[DFT (PBEsol)] MgYAlGe2 (space group P3m1): density of states within about 0.2 eV of the Fermi energy = 0.175 states/eV per atom